First-principles data

* Pb₃O₂(TeO₃) (space group Cmc2₁): r²SCAN + spin-orbit coupling hole-band spin splitting 0.00 meV, spin splitting ΔCB 56 meV
* YAlGeO₅ (space group Pbam): DFT-r2SCAN electric field gradient Vzz at Y 6.74 ×10²¹ V/m², EFG asymmetry (Y) 0.83, electric field gradient Vzz at Al 1.09 ×10²¹ V/m², EFG asymmetry (Al) 0.53, absolute value of eQV_zz/h at the aluminum nucleus 3.87 MHz, position of the highest-frequency peak in the aluminum NQR spectrum 1.11 MHz
* K₄Na₂SbAs (space group P6̄m2): r²SCAN+rVV10 mean atomic volume 34 Å³ per atom
* K3Li2AlF9 (space group P-3m1): DFT-r2SCAN bare plasma frequency ωpl 0.86 eV, root-mean-square Fermi velocity 1.31 ×10⁵ m/s, ρ0λ product 98.4 ×10⁻¹⁶ Ω m², smallest principal plasma frequency 0.03 eV, maximum Drude plasma frequency 1.05 eV, ρλ product along the best axis 65.6 ×10⁻¹⁶ Ω m²